Calculated properties

* Cd$_{5}$PbS$_{3}$Te$_{3}$ (Cm, monoclinic), neutral Pb on the Cd site (PbCd) (site 4 of 5), relative to the pure elements, supercell of 36 atoms: r²SCAN+rVV10 E$_{f}$ 0.62 eV
* ReOF$_{2}$, neutral O vacancy (VO) in a sheet, relative to the pure elements, supercell of 32 atoms: HSE06 (remark: doubtful: it includes the strain energy of another functional's geometry) E$_{f}$ 3.17 eV
* Zn$_{6}$Hg$_{2}$S$_{5}$Se$_{3}$ (R3m, rhombohedral), neutral Se on the S site (SeS) (site 1 of 5), relative to the pure elements, supercell of 48 atoms: optPBE-vdW (remark: doubtful: it includes the strain energy of another functional's geometry) E$_{f}$ 0.25 eV
* TiCoAl5 (P4/mmm), neutral Co-on-Al antisite (11-fold site), 28-atom cell, from the pure elements: r2SCAN E$_{f}$ 0.84 eV